Calculated properties

When the CoNiB2 (102) surface (space group P21/m) (nonmagnetic calculation) is calculated with r2SCAN, the work function is 5.14 eV.
When the Sc4Ta2B6N3 (10-15) surface (space group P-3m1) is calculated with r2SCAN, the work function is 3.62 eV.
We ran r2SCAN on the (110) surface of Sc2CuAl (space group Fm-3m) and found that its work function is 3.96 eV.
We ran r2SCAN on the ZrZnGe (102) surface (space group Pnma) and found that its work function is 4.51 eV.
We ran r2SCAN on the inverse perovskite La3InN (111) surface and found that its work function is 3.20 eV.
We ran r2SCAN+rVV10 on the full-Heusler Ru2VGa (311) surface and found that its work function is 4.31 eV.
When the (001) surface of Sc2Al2S2F7 (space group I4/mmm) is calculated with r2SCAN, the work function is 2.64 eV.
When the Sc3ZrN (111) surface (space group Pm-3m) is calculated with r2SCAN, the work function is 3.72 eV.
We ran r2SCAN on the Ti2RuBe (114) surface (space group P4/mmm) and found that its work function is 3.74 eV.
We ran r2SCAN on the (001) surface of WSi (space group P4/nmm) and found that its work function is 4.21 eV.
We ran r2SCAN+rVV10 on the Zr2S (410) surface (space group Pnma) and found that its work function is 3.49 eV.
When the NbGaSi (131) surface (space group Cmcm) is calculated with r2SCAN, the work function is 4.36 eV.
When the (010) surface of TiNiRh2 (space group Cmcm) is calculated with r2SCAN, the work function is 4.40 eV.
We ran r2SCAN on the chalcopyrite CuFeS2 (100) surface and found that its work function is 6.02 eV.
We ran r2SCAN on the TaGaSn (001) surface (space group P4/nmm) and found that its work function is 4.15 eV.
We ran r2SCAN on the CrAs (10-12) surface (space group P63/mmc) and found that its work function is 4.62 eV.
We ran r2SCAN on the (0001) surface of Zr12PdC8Sb8 (space group R-3m) and found that its work function is 4.49 eV.
We ran r2SCAN+D4 on the Sc2TaS6 (133) surface (space group P-31m) and found that its work function is 6.39 eV.
We ran r2SCAN on the LaPd5 (11-22) surface (space group P6/mmm) and found that its work function is 4.15 eV.
We ran r2SCAN on the (0001) surface of Sc3HfHgB7 (space group P-3m1) and found that its work function is 4.38 eV.
We ran r2SCAN on the ZrP2 (110) surface (space group I4/mcm) and found that its work function is 5.49 eV.
When the (112) surface of Ni5PtZn2 (space group P-4m2) is calculated with r2SCAN, the work function is 4.86 eV.
We ran r2SCAN on the NiCuSn2 (10-10) surface (space group P-3m1) (nonmagnetic calculation) and found that its work function is 4.45 eV.
We ran r2SCAN+rVV10 on the K2Sc6Te9 (2-1-12) surface (space group P-31m) and found that its work function is 3.64 eV.